Task: estimate the r2SCAN+rVV10 result for the reaction O-H* + SiH(NMe2)3 → O-SiH(NMe2)2* + HNMe2 (first ligand exchange) on 2×1-reconstructed silicon (100) surface with each dimer capped by one OH and one H, every OH at the same end along the row (periodic cell with a 1.18 nm² cross section).
Answer: zero-point correction to the barrier height measured from the adsorbed reactants 0.02 eV, zero-point vibrational energy (ZPVE) correction to the transition state energy with respect to the isolated reactants 0.05 eV, ZPE(adsorbed pre-reaction complex) − ZPE(separated reactants) 0.04 eV and ZPE correction to the reaction energy from separated reactants to separated products 0.02 eV

Task: estimate the r2SCAN+rVV10 result for the etch step (*O)2Si(OH)2 + H2O(g) → (*O)Si(OH)3 + *OH (H2O breaking the Si-O back bond, with a neighbouring group of the surface as the proton's relay) on α-quartz SiO2(0001) with 9.7 geminal silanols per nm² (1.44 nm² cell).
Answer: ΔZPE‡ (relative to the adsorbed state) -0.09 eV, zero-point correction to the barrier measured from the separated reactants 0.00 eV, zero-point energy term in the adsorption energy of the pre-reaction complex 0.09 eV and ZPE correction to the reaction energy (separated reactants → product) 0.07 eV